Relaxed structures from a DFT study of Sb on As's site at the perfect screw dislocation in GaAs (F-43m)

They can include metastable forms and reference structures, such as a clean host or a free molecule. Learned potentials proposed many of the starting structures, and made any amorphous part.

The defect in the dipole's cell (As287Ga288Sb), relaxed in r2SCAN:
576
Lattice="21.2493 -19.6576 2.0034 20.655 19.6576 -2.0062 0 0 16.0337" pbc="T T T"
Ga 30.105 10.233 -0.971
As 27.775 9.466 -0.754
Ga 13.84 6.887 -0.676
As 13.845 9.341 -0.744
As 25.464 6.185 -0.561
Ga 16.157 10.178 -0.595
Ga 23.124 10.264 -0.566
As 16.157 12.633 -0.558
Ga 25.43 13.559 -0.591
As 18.511 6.125 -0.504
Ga 20.821 6.966 -0.486
As 20.81 9.422 -0.527
As 23.114 12.72 -0.505
Ga 18.465 13.476 -0.471
Ga 18.54 3.672 -0.361
As 18.446 15.93 -0.323
Ga 20.743 16.785 -0.294
Ga 40.734 0.402 0.026
As 20.664 19.234 -0.029
Ga 5.791 0.483 0.112
Ga 29.987 0.555 0.302
Ga 14.12 -2.956 0.379
Ga 27.941 -2.759 0.351
As 5.689 2.922 0.384
Ga 35.98 3.608 0.433
As 33.672 2.734 0.607
Ga 8.005 3.694 0.619
As 11.852 -3.883 0.692
As 8.01 6.159 0.733
As 30.418 -6.981 0.819
Ga 11.81 -6.298 0.772
Ga 31.286 6.956 0.907
As 10.337 9.393 0.984
As 31.291 9.413 0.983
As 9.459 -6.969 1.12
Ga 10.332 6.934 1.063
Ga 32.717 -6.147 1.203
As 28.94 6.255 1.219
Ga 12.667 10.17 1.212
As 32.737 -3.659 1.293
As 12.728 2.782 1.329
Ga 28.951 3.833 1.298
Ga 26.615 10.281 1.294
As 15.018 6.09 1.375
As 17.325 9.379 1.427
As 24.295 9.458 1.422
As 26.616 12.742 1.365
Ga 14.986 13.451 1.432
Ga 7.041 -2.767 1.528
Ga 15.031 3.632 1.52
As 21.99 6.158 1.526
Ga 17.332 6.923 1.476
Ga 24.301 7.002 1.45
Ga 19.637 10.219 1.477
As 19.626 12.674 1.529
Ga 21.935 13.517 1.524
As 4.74 -3.639 1.586
Ga 35.064 -2.927 1.573
As 26.66 2.915 1.582
As 10.711 -0.569 1.657
As 19.71 2.852 1.68
Ga 22.012 3.702 1.666
As 21.902 15.969 1.683
As 34.895 -0.482 1.91
Ga 12.945 0.367 1.915
Ga 26.599 0.447 1.902
As 17.501 -0.453 2.021
As 24.334 -0.391 1.979
Ga 2.286 0.439 2.005
Ga 19.793 0.405 1.967
Ga 37.22 0.377 2.008
As 6.958 -0.332 2.096
As 20.007 -16.807 2.293
Ga 22.309 -15.955 2.307
As 22.191 -3.69 2.283
Ga 17.566 -2.904 2.271
Ga 24.491 -2.83 2.317
As 22.28 -13.503 2.444
As 19.92 -6.988 2.44
Ga 22.23 -6.144 2.443
As 15.266 -3.753 2.401
As 37.171 2.817 2.389
Ga 4.535 3.729 2.407
Ga 17.625 -12.744 2.492
Ga 24.591 -12.671 2.516
As 17.618 -10.286 2.542
As 24.582 -10.216 2.545
Ga 19.931 -9.444 2.49
Ga 15.278 -6.206 2.537
As 15.308 -13.585 2.592
As 26.893 -6.933 2.602
Sb 29.271 -3.61 2.566
Ga 10.611 -2.915 2.611
Ga 26.892 -9.382 2.677
As 9.176 3.011 2.721
Ga 32.476 3.638 2.746
Ga 12.965 -9.477 2.759
As 12.968 -7.027 2.772
Ga 29.246 -6.221 2.786
As 32.476 6.103 2.837
Ga 30.023 0.599 2.913
Ga 30.111 10.249 3.04
Ga 9.076 0.607 3.067
As 11.525 6.104 3.136
As 33.924 -7.035 3.2
Ga 8.289 -6.1 3.188
Ga 11.526 3.637 3.229
As 30.128 3.007 3.255
Ga 13.842 6.916 3.337
Ga 27.78 7.013 3.278
As 13.833 9.377 3.269
As 27.782 9.468 3.271
As 8.314 -3.629 3.362
Ga 31.682 -2.872 3.393
As 25.464 6.195 3.449
Ga 16.153 10.19 3.414
Ga 23.121 10.256 3.443
Ga 25.427 13.55 3.409
As 18.504 6.113 3.504
Ga 20.815 6.959 3.52
As 20.808 9.414 3.479
As 16.147 12.646 3.451
As 23.113 12.711 3.501
Ga 18.457 13.486 3.54
As 36.23 -3.753 3.573
Ga 3.546 -2.832 3.65
As 16.217 2.81 3.583
Ga 18.528 3.657 3.648
Ga 25.483 3.742 3.568
Ga 38.529 -2.904 3.699
As 23.182 2.892 3.689
As 18.431 15.941 3.691
Ga 20.731 16.793 3.72
As 38.459 -0.452 3.95
As 27.894 -0.306 3.897
As 3.387 -0.394 3.992
As 20.956 -0.422 3.995
Ga 16.262 0.371 3.964
Ga 23.233 0.443 3.968
Ga 40.751 0.405 4.003
As 20.638 19.242 3.996
As 13.935 -0.484 4.066
Ga 5.654 0.44 4.076
Ga 33.919 0.392 4.066
As 23.481 -16.771 4.287
Ga 18.828 -15.997 4.329
As 18.732 -3.726 4.289
Ga 21.03 -2.871 4.259
As 31.691 -0.538 4.33
Ga 18.759 -6.18 4.438
As 25.658 -3.635 4.402
Ga 14.076 -2.928 4.386
As 5.71 2.907 4.395
As 18.801 -13.541 4.474
As 25.761 -13.476 4.527
Ga 21.113 -12.697 4.457
As 21.103 -10.24 4.497
Ga 23.417 -9.399 4.533
As 16.451 -7.022 4.527
As 23.409 -6.94 4.472
Ga 27.933 -2.726 4.536
Ga 35.993 3.644 4.458
Ga 14.145 -12.762 4.642
Ga 16.456 -9.476 4.563
Ga 25.726 -6.097 4.563
As 33.691 2.801 4.648
Ga 28.075 -12.659 4.699
As 14.145 -10.31 4.712
As 28.076 -10.208 4.705
As 11.743 -3.663 4.677
Ga 7.998 3.831 4.68
Ga 11.758 -6.148 4.772
As 7.989 6.252 4.757
Ga 30.408 -9.446 4.947
As 30.419 -6.998 4.869
Ga 31.282 6.94 4.908
As 10.345 9.399 5.001
As 31.287 9.401 4.985
As 9.45 -6.945 5.137
Ga 10.337 6.944 5.074
Ga 32.769 -6.305 5.199
As 28.961 6.165 5.239
As 32.837 -3.887 5.311
Ga 12.669 10.179 5.256
Ga 26.603 10.291 5.3
As 12.721 2.732 5.367
Ga 28.955 3.7 5.354
As 15.013 6.072 5.379
As 17.324 9.375 5.43
As 24.291 9.453 5.432
As 26.6 12.742 5.376
Ga 7.061 -2.81 5.501
Ga 15.028 3.607 5.535
As 21.984 6.159 5.533
Ga 17.328 6.916 5.484
Ga 24.294 6.998 5.461
Ga 19.638 10.218 5.483
As 19.631 12.675 5.531
Ga 14.984 13.445 5.456
Ga 21.943 13.521 5.528
As 4.747 -3.655 5.585
Ga 35.097 -2.954 5.605
As 26.633 2.946 5.596
Ga 9.04 0.554 5.673
As 19.708 2.852 5.685
Ga 22.01 3.706 5.669
As 21.914 15.977 5.683
As 35.149 -0.502 5.941
Ga 19.775 0.402 5.944
Ga 26.727 0.512 5.873
As 17.495 -0.461 5.968
As 6.832 -0.39 6.026
As 24.43 -0.375 5.987
Ga 37.388 0.38 6.023
Ga 12.85 0.327 6.13
Ga 2.278 0.441 6.051
As 20.009 -16.806 6.297
Ga 22.311 -15.958 6.31
As 22.188 -3.681 6.306
Ga 17.556 -2.908 6.265
Ga 24.484 -2.82 6.348
As 15.258 -3.762 6.381
As 37.2 2.815 6.391
Ga 4.532 3.731 6.388
As 22.287 -13.503 6.45
Ga 17.633 -12.729 6.504
Ga 24.598 -12.662 6.525
Ga 19.936 -9.436 6.503
As 19.925 -6.98 6.454
Ga 15.275 -6.215 6.532
Ga 22.236 -6.137 6.455
As 15.32 -13.56 6.613
As 17.624 -10.274 6.556
As 24.589 -10.208 6.552
As 26.898 -6.928 6.606
As 29.222 -3.649 6.607
Ga 12.96 -9.482 6.733
Ga 26.908 -9.387 6.679
As 12.958 -7.028 6.719
As 9.171 2.867 6.654
Ga 29.216 -6.111 6.781
Ga 10.608 -3.016 6.824
Ga 32.436 3.647 6.789
As 31.657 -0.583 6.914
As 32.46 6.11 6.853
Ga 30.106 10.234 7.046
As 10.696 -0.592 7.081
As 11.511 6.095 7.141
Ga 8.267 -6.107 7.21
Ga 31.565 -3.008 7.171
Ga 11.481 3.634 7.206
As 33.916 -7.025 7.273
As 30.124 2.875 7.337
Ga 13.841 6.886 7.342
Ga 27.771 7.022 7.252
As 13.846 9.34 7.274
As 27.775 9.468 7.263
As 8.271 -3.651 7.402
Ga 16.159 10.177 7.422
Ga 25.431 13.56 7.425
As 18.511 6.124 7.512
As 25.461 6.193 7.458
Ga 20.82 6.967 7.53
As 20.811 9.422 7.489
Ga 23.124 10.265 7.45
As 16.157 12.632 7.46
As 23.115 12.721 7.511
Ga 18.465 13.476 7.547
As 36.229 -3.759 7.617
As 16.241 2.816 7.599
Ga 25.474 3.741 7.608
Ga 38.524 -2.906 7.727
Ga 3.563 -2.824 7.65
As 23.172 2.894 7.695
Ga 18.539 3.672 7.655
As 18.446 15.93 7.697
Ga 20.744 16.786 7.724
Ga 33.811 0.332 7.864
Ga 23.221 0.443 7.94
As 38.456 -0.458 8.024
As 3.487 -0.38 8.005
As 20.926 -0.417 7.989
As 27.783 -0.385 7.96
Ga 16.425 0.38 7.968
Ga 40.736 0.404 8.045
As 20.665 19.235 7.989
As 14.185 -0.507 8.053
Ga 5.79 0.484 8.129
As 23.475 -16.766 8.3
Ga 18.842 -15.986 8.339
As 18.711 -3.72 8.297
Ga 21.009 -2.865 8.268
Ga 29.991 0.56 8.316
Ga 18.748 -6.175 8.446
As 25.693 -3.653 8.399
Ga 14.119 -2.957 8.395
As 5.689 2.924 8.401
Ga 35.983 3.61 8.45
As 18.811 -13.534 8.481
As 25.765 -13.471 8.538
Ga 21.12 -12.694 8.463
As 21.108 -10.24 8.505
Ga 23.421 -9.4 8.542
As 16.437 -7.015 8.537
As 23.409 -6.945 8.482
Ga 28.009 -2.808 8.499
Ga 16.446 -9.471 8.574
Ga 25.723 -6.107 8.57
As 33.675 2.737 8.624
Ga 8.005 3.695 8.636
Ga 14.132 -12.745 8.655
Ga 28.073 -12.632 8.742
As 14.124 -10.283 8.722
As 28.077 -10.182 8.73
As 11.851 -3.884 8.708
As 8.01 6.161 8.749
Ga 11.81 -6.299 8.789
Ga 30.411 -9.413 8.948
As 30.405 -6.948 8.854
Ga 31.285 6.956 8.924
As 10.338 9.398 8.999
As 31.29 9.414 9
As 9.459 -6.969 9.136
Ga 10.331 6.936 9.079
Ga 32.712 -6.146 9.218
As 28.939 6.256 9.235
Ga 12.668 10.173 9.228
As 32.699 -3.66 9.318
As 12.729 2.779 9.345
Ga 28.948 3.835 9.312
Ga 26.615 10.282 9.311
As 15.02 6.089 9.392
As 17.327 9.377 9.443
As 24.294 9.462 9.44
As 26.616 12.743 9.381
Ga 14.983 13.449 9.448
Ga 7.042 -2.767 9.544
Ga 15.031 3.631 9.537
As 21.989 6.16 9.543
Ga 17.333 6.922 9.493
Ga 24.298 7.008 9.468
Ga 19.639 10.218 9.494
As 19.628 12.672 9.545
Ga 21.937 13.516 9.541
As 4.742 -3.638 9.602
Ga 35.034 -2.925 9.605
As 26.658 2.912 9.595
As 10.711 -0.57 9.674
As 19.707 2.853 9.697
Ga 22.009 3.704 9.683
As 21.906 15.968 9.698
As 34.892 -0.481 9.928
Ga 12.946 0.365 9.932
Ga 26.602 0.442 9.909
As 17.498 -0.452 10.038
As 24.334 -0.393 9.994
Ga 2.286 0.44 10.022
Ga 19.789 0.406 9.984
Ga 37.219 0.376 10.026
As 6.958 -0.332 10.112
As 20.01 -16.804 10.311
Ga 22.313 -15.95 10.325
As 22.188 -3.69 10.3
Ga 17.559 -2.903 10.289
Ga 24.49 -2.834 10.336
As 15.262 -3.753 10.418
As 37.17 2.816 10.406
Ga 4.536 3.732 10.423
As 22.286 -13.497 10.461
Ga 17.626 -12.743 10.509
Ga 24.597 -12.66 10.533
Ga 19.932 -9.444 10.507
As 19.919 -6.988 10.456
Ga 22.228 -6.143 10.459
As 15.31 -13.583 10.609
As 17.619 -10.285 10.559
As 24.593 -10.202 10.562
As 26.91 -6.903 10.619
Ga 15.277 -6.206 10.554
As 29.269 -3.627 10.619
Ga 10.611 -2.915 10.627
Ga 26.907 -9.359 10.694
As 9.177 3.011 10.738
Ga 12.964 -9.477 10.777
As 12.967 -7.028 10.79
Ga 29.242 -6.097 10.799
Ga 32.475 3.637 10.762
Ga 30.024 0.607 10.923
As 32.475 6.102 10.854
Ga 9.077 0.606 11.083
As 11.527 6.1 11.149
Ga 30.11 10.249 11.057
As 33.921 -7.033 11.217
Ga 8.289 -6.099 11.205
Ga 11.527 3.635 11.244
As 30.126 3.011 11.269
Ga 27.779 7.013 11.294
As 13.835 9.377 11.284
As 27.782 9.468 11.288
As 8.315 -3.629 11.379
Ga 31.565 -2.912 11.383
Ga 13.843 6.916 11.352
Ga 16.155 10.189 11.429
Ga 25.427 13.55 11.426
As 18.504 6.114 11.521
As 25.463 6.196 11.464
Ga 20.815 6.96 11.538
As 20.808 9.415 11.497
Ga 23.121 10.257 11.461
As 16.149 12.644 11.465
As 23.114 12.712 11.518
As 36.224 -3.754 11.589
As 16.217 2.81 11.601
Ga 25.482 3.743 11.578
Ga 18.459 13.484 11.555
Ga 38.525 -2.905 11.716
Ga 3.549 -2.832 11.665
As 23.181 2.893 11.703
Ga 18.527 3.658 11.666
As 18.437 15.939 11.701
Ga 20.735 16.793 11.734
As 27.903 -0.33 11.888
As 38.456 -0.453 11.968
As 3.389 -0.394 12.008
As 20.953 -0.421 12.01
Ga 16.261 0.372 11.982
Ga 23.229 0.443 11.979
Ga 40.749 0.403 12.02
As 20.639 19.24 12.012
As 13.935 -0.484 12.084
Ga 5.655 0.44 12.092
Ga 33.896 0.368 12.078
As 23.482 -16.769 12.305
Ga 18.827 -15.998 12.346
As 18.726 -3.727 12.304
Ga 21.022 -2.871 12.271
As 31.661 -0.567 12.335
As 25.684 -3.636 12.4
Ga 14.074 -2.928 12.404
Ga 27.99 -2.769 12.443
As 5.71 2.907 12.411
As 18.801 -13.542 12.491
As 25.763 -13.473 12.544
Ga 21.113 -12.697 12.474
As 21.104 -10.24 12.514
Ga 23.419 -9.399 12.549
As 16.45 -7.023 12.544
As 23.408 -6.941 12.488
Ga 18.757 -6.18 12.454
Ga 35.983 3.632 12.475
Ga 16.455 -9.477 12.58
Ga 25.722 -6.095 12.575
Ga 14.144 -12.763 12.659
Ga 28.077 -12.655 12.715
As 14.144 -10.311 12.729
As 28.077 -10.203 12.721
As 11.742 -3.663 12.695
As 33.679 2.784 12.663
Ga 7.998 3.831 12.696
Ga 11.758 -6.148 12.79
As 7.989 6.252 12.772
As 30.412 -6.97 12.868
Ga 31.281 6.939 12.924
Ga 30.404 -9.426 12.951
As 10.348 9.395 12.999
As 31.287 9.4 13.002
Ga 10.338 6.942 13.082
As 9.45 -6.945 13.154
Ga 32.765 -6.299 13.218
As 32.806 -3.884 13.303
As 28.96 6.163 13.256
Ga 12.668 10.181 13.269
Ga 26.603 10.29 13.317
As 12.721 2.732 13.384
Ga 28.955 3.697 13.37
As 15.013 6.072 13.396
As 17.324 9.376 13.447
As 24.291 9.452 13.449
As 26.6 12.742 13.393
Ga 7.062 -2.81 13.518
Ga 17.328 6.917 13.501
Ga 24.295 6.996 13.478
Ga 19.638 10.218 13.5
As 19.631 12.675 13.548
Ga 14.987 13.444 13.469
Ga 21.943 13.521 13.546
As 4.748 -3.655 13.602
Ga 35.078 -2.957 13.611
As 26.634 2.938 13.599
Ga 15.028 3.608 13.553
As 21.985 6.159 13.551
Ga 9.041 0.554 13.689
As 19.709 2.852 13.702
Ga 22.011 3.706 13.686
As 21.915 15.977 13.699
Ga 26.725 0.504 13.859
As 17.495 -0.461 13.985
As 35.138 -0.507 13.956
As 6.833 -0.39 14.042
As 24.427 -0.377 13.994
Ga 19.776 0.402 13.96
Ga 37.38 0.376 14.039
Ga 12.85 0.327 14.147
Ga 2.279 0.439 14.067
As 20.008 -16.808 14.314
Ga 22.31 -15.959 14.327
As 22.188 -3.683 14.308
Ga 17.556 -2.909 14.283
Ga 24.484 -2.822 14.338
As 15.258 -3.762 14.399
As 37.195 2.811 14.407
Ga 4.531 3.728 14.405
As 22.286 -13.504 14.467
Ga 17.629 -12.734 14.52
Ga 24.598 -12.663 14.542
Ga 19.934 -9.438 14.519
As 19.924 -6.982 14.469
Ga 15.275 -6.216 14.549
Ga 22.234 -6.138 14.47
As 15.315 -13.568 14.629
As 17.621 -10.278 14.572
As 24.589 -10.209 14.569
As 26.898 -6.931 14.618
As 29.222 -3.649 14.562
Ga 12.959 -9.483 14.75
Ga 26.908 -9.389 14.697
As 12.958 -7.029 14.736
As 9.171 2.867 14.67
Ga 29.215 -6.11 14.793
Ga 10.608 -3.016 14.842
Ga 32.432 3.642 14.805
As 31.646 -0.59 14.929
As 32.459 6.106 14.869
As 10.696 -0.591 15.099
Ga 8.267 -6.107 15.227
Ga 31.561 -3.014 15.186
Ga 11.481 3.636 15.221
As 11.51 6.097 15.155
As 33.917 -7.024 15.287
Ga 27.772 7.02 15.269
As 8.271 -3.651 15.42
As 30.122 2.872 15.355
As 36.238 -3.761 15.614
As 16.241 2.816 15.617
Ga 25.48 3.731 15.62
Ga 38.53 -2.907 15.733
Ga 3.563 -2.825 15.667
As 23.174 2.891 15.71
Ga 33.804 0.327 15.882
As 38.454 -0.461 16.038
As 3.487 -0.381 16.021
As 20.929 -0.418 16.004
As 27.762 -0.345 15.956
Ga 16.426 0.38 15.985
Ga 23.224 0.44 15.952
As 14.186 -0.506 16.071
As 23.474 -16.768 16.316
As 18.717 -3.72 16.312
Ga 21.018 -2.867 16.279
Ga 18.838 -15.989 16.355
As 25.661 -3.657 16.392
As 18.807 -13.538 16.498
Ga 21.117 -12.697 16.479
As 21.105 -10.243 16.521
As 23.407 -6.948 16.498
Ga 18.749 -6.176 16.462
As 25.764 -13.475 16.555
Ga 16.445 -9.472 16.59
Ga 23.417 -9.404 16.558
As 16.438 -7.015 16.553
Ga 25.723 -6.113 16.58
Ga 14.13 -12.748 16.672
As 14.124 -10.285 16.738
As 28.078 -10.188 16.747
Ga 28.072 -12.636 16.758
Ga 30.42 -9.437 16.951
